Calculated properties

Task: estimate the DFT-PBE result for tulameenite (FePt2Cu) (remark: not the ground state).
Answer: theoretical density 15.07 g/cm³, ⟨d_NN⟩ 2.669 Å, a-axis length 3.960 Å, lattice parameter c 3.579 Å and mean nearest-neighbour (NN) distance of copper for a coordination number of 12 2.713 Å
In experiments on it, the density is 14.9 g/cm³ (tulameenite) and a = 3.902, c = 3.585 Å (tulameenite).

Task: estimate the DFT (r2SCAN) result for ordered GaAs0.5P0.5 (P-4m2) (2:2 superlattice).
Answer: theoretical density 4.746 g/cm³, ⟨d_NN⟩ 2.399 Å, a-axis length 3.930 Å, lattice parameter c 11.11 Å, mean nearest-neighbour (NN) distance of phosphorus for a coordination number of 4 2.379 Å and mean nearest-neighbour (NN) distance of arsenic for a coordination number of 4 2.435 Å

Q: What does DFT-PBE give for ordered CoNiSi0.5Ge1.5 (P1) (2:2 superlattice)?
A: The theoretical density is 7.618 g/cm³, the ⟨d_NN⟩ is 2.328 Å, the a-axis length is 5.357 Å, the lattice parameter b is 5.959 Å, the lattice parameter c is 6.573 Å and the mean nearest-neighbour (NN) distance of nickel for a coordination number of 10 is 2.577 Å.

Q: What does DFT-PBEsol give for ordered HgTe0.25S0.25Se0.5 (P3m1) (2:2 superlattice)?
A: The theoretical density is 7.887 g/cm³, the ⟨d_NN⟩ is 2.640 Å, the a-axis length is 4.364 Å, the lattice parameter c is 28.59 Å, the mean nearest-neighbour (NN) distance of sulfur for a coordination number of 4 is 2.601 Å and the mean nearest-neighbour (NN) distance of tellurium for a coordination number of 4 is 2.779 Å.